{"formula": "HF2⁻-induced splitting of Ge(SiH3)(OH)F-SiH3 (SiGe model cluster) at its Ge–Si bond under aqueous conditions", "case": "plus 3 explicit H2O, etchant conc. 1 M, proceeding associatively", "xc": "LC-ωPBE-D3(BJ)/SMD//B3LYP-D4", "remark": "this method missed its lab check; ωB97M-V's barriers for Ge and SiGe are far above those from measured etch rates", "effective activation Gibbs energy at 25 °C (maximum rise above the lowest preceding minimum, reactants included) [kJ mol⁻¹]": 157.6, "log10 of the reaction rate per bond in 1/s from the Eyring equation at 25 °C with 1 M etchant": -14.8}
{"formula": "baddeleyite (zirconia)", "case": "W replacing Zr, charge -1, spin 3/2, about C1 symmetry, nucleus: O with 2 Zr at 2.03 to 2.08 Å and 1 W at 2.06 Å, 2.06 Å from the atom with the most spin", "xc": "r2SCAN on HSE06 geometries", "remark": "in a test radical the isotropic part was over 25% off the all-electron value", "isotropic ¹⁷O HFCC [MHz]": -3.23, "¹⁷O anisotropic hfi parameter (A∥ − a)/2 [MHz]": 1.57}
{"formula": "bare (100)-oriented germanium surface with asymmetric dimers in a primitive (2×2) pattern", "case": "Ta atom (in C8H24N4Ta; bonded to 4 N, and to Ge of the surface) of reacted Ta(NMe2)5 (split into C8H24N4Ta (on Ge) and C2H6N (on Ge)), at a coverage of 0.78/nm²", "xc": "r2SCAN ΔSCF on r2SCAN+rVV10 geometries", "remark": "not checked against measurements; other products may be lower; less sure for a transition metal in a compound", "initial-state part of the Ta 4f7/2 shift (relative to Ta bonded to 5 N in gaseous Ta(NMe2)5) [eV]": 1.65}
{"formula": "α-Al2O3", "sg": "R-3c", "case": "C on Al's site next to Y on Al's site, charge -1, atom: Y with 7 O at 1.97 to 2.88 Å, part of the defect", "xc": "r²SCAN", "Y Bader charge q (ground state) [e]": 2.19}
{"formula": "N_O in the Mo(110)–m-HfO2(010)–Mo(110) capacitor stack", "case": "3-fold Hf-coordinated site in m-HfO2, 4.4 Å from the electrode's outermost plane at interface 1, 9.4×10¹³ cm⁻²", "xc": "r²SCAN", "remark": "one site in one model; not checked against measurements", "defect formation energy for electrons exchanged with the electrode Fermi level, with respect to N2 and O2 molecules [eV]": 3.36}
{"formula": "clean InAs(111)B-2×2", "case": "reaction GaCl(g) → GaCl* (adsorption of a growth species), 1.92 nm² cell", "xc": "RPBE//r2SCAN+rVV10", "remark": "not checked against measurements; a bond of the slab itself opens", "adsorbate binding energy Eb (negative if bound) [eV]": -0.18}
{"formula": "o-hafnium oxide", "sg": "Pca21", "case": "complex of Y replacing Hf and Al replacing Hf, charge -1, spin 1/2, about C1 symmetry, nucleus: Hf with 7 O at 2.06 to 2.30 Å, 3.58 Å from the atom with the most spin", "xc": "HSE", "remark": "this charge is never the stable one; the electron may be partly the host's own; the isotropic part lacks core polarization", "¹⁷⁷Hf Fermi contact hyperfine interaction [MHz]": -4.71, "¹⁷⁷Hf anisotropic hyperfine parameter b (A∥ = a + 2b) [MHz]": 0.32}
{"formula": "wurtzite AlN", "sg": "P63mc", "case": "Ni on Al's site, charge 0, spin 3/2, about C3v symmetry", "xc": "DD-PBE0 on HSE06 geometries", "total net spin on aluminum atoms [electrons]": 0.08, "total net spin on nitrogen atoms [electrons]": 0.95, "total net spin on nickel atoms [electrons]": 1.97}